DFT results

Within r2SCAN, Ba2Pt3Si5 (Ibam) is found to have a reflectance (450 nm) of 44 %, a reflectance (550 nm) of 46 %, a reflectance (633 nm) of 51 % and a reflectance (650 nm) of 51 %.
Within r2SCAN+rVV10, La6PdSb2 (P-62m) is found to have a net spin moment (with spin-orbit coupling) of 0.72 μB per formula unit.